| compound | symmetry | case | method | remark | volume [Å³/atom] |
|---|---|---|---|---|---|
| C<sub>10</sub>H<sub>6</sub>Br<sub>2</sub>N<sub>2</sub>O<sub>4</sub> | P-1 | at a pressure of 2 GPa | rVV10 | doubtful: the cell isn't fully relaxed | 10.9 |
| AgZnIn2 | R-3m | - | GGA-PBEsol | - | 20.0 |
| ordered Mg<sub>0.5</sub>Zn<sub>0.5</sub>Co<sub>2</sub>S<sub>4</sub> | F-43m | - | GGA-PBEsol | - | 15.7 |
| SrBi<sub>2</sub>O<sub>4</sub> | C2/m | -3% (100) biaxial strain | rev-vdW-DF2 | - | 17.5 |